Ga2O3 in Cc, (010) surface / DFT-r2SCAN / γ_surf: 1.20 J m-2
Y2SeS2(100) surface in Pnma, orthorhombic / r2SCAN+rVV10 / γ_surf: 0.76 J m-2
InGeTe3(0001) surface in R-3, rhombohedral / r2SCAN+rVV10 / γ_surf: 0.14 J m-2
Ca5Si2N6(11-2) surface in C2/m, monoclinic / DFT-r2SCAN / γ_surf: 1.02 J m-2
HoVB4 in Pbam, (010) surface / DFT-r2SCAN / γ_surf: 2.93 J m-2
TlBa2Cr2F11(103) surface in I4/mmm, tetragonal / r2SCAN+U / γ_surf: 0.41 J m-2
Gd3Os(031) surface in Pnma, orthorhombic / DFT-r2SCAN / γ_surf: 1.00 J m-2
Sc3ZnGa2 in P-3m1, (01-11) surface / DFT-r2SCAN / γ_surf: 1.46 J m-2
K3Sb(10-10) surface in P6_3/mmc, hexagonal / DFT-r2SCAN / γ_surf: 0.21 J m-2
Sc3Ag4Al4(110) surface in Immm, orthorhombic / DFT-r2SCAN / γ_surf: 1.33 J m-2
Hf3Cr2Ga6(012) surface in Pmmn, orthorhombic / DFT-r2SCAN / γ_surf: 1.72 J m-2
Rb6Au2Se(10-11) surface in R-3m, rhombohedral / r2SCAN+rVV10 (remark: perhaps lowered by a distortion) / γ_surf: 0.17 J m-2